First-principles data

[transition-state theory on ωB97M-V//r2SCAN+rVV10 with a CCSD(T) cluster correction] α-cristobalite SiO2(101) with 4.9 single silanols per nm², etch step (*CH2)SiF2(CH3) + HF(g) + H2O(g) → *CH3 + H2O(g) + SiF3(CH3)(g) (HF breaking the last Si-C back bond, with H2O as the proton's relay), 1.63 nm² cell (remark: r2SCAN+rVV10 missed its lab check on barriers): log10(k/s⁻¹) from the adsorbed state at 25 °C = -23.8, log10(k/s⁻¹) from the adsorbed state at 250 °C = -8.5, log10(k/s⁻¹) from the adsorbed state at 600 °C = -0.3